Simulation summary

RbSnBi (space group P63mc), neutral O interstitial, 24-atom cell | AM05 | calculated occupied-unoccupied gap: 0.000 eV
B2 ScIr (space group Pm-3m), Vac_{Ir}^{×}, cell size N_atoms = 32 | r2SCAN (remark: doubtful: the moment doesn't fit the electron count, so bands are partly filled on this k-mesh) | calculated occupied-unoccupied gap: 0.000 eV
InGaPSb (space group Pmm2) | MS1 | calculated occupied-unoccupied gap: 0.047 eV
Ge3Si11 (space group Cm), Mg_{Si} (site 4 of 11), 9.09% Mg doping | HSE06 | calculated occupied-unoccupied gap: 0.000 eV